DFT results

r2SCAN meta-GGA predicts that Cu2Sc in I4/mmm, no. 139 has an electronic DOS in a window of about ±0.2 eV centered on the Fermi energy of 0.354 states/eV per atom and an average Fermi velocity of 5.331 10⁵ m/s.
GGA-PBEsol gives CuRu in P-6m2, no. 187 a min. optical phonon freq. at Γ (imag. as negative) of 127.0 cm-1, a ρph(300 K) in the ab plane of 12.97 μΩ-cm, a ρph(300 K) along c of 17.93 μΩ-cm, a λe-ph of 0.638 and an electron MFP at room temperature of 3.706 nm.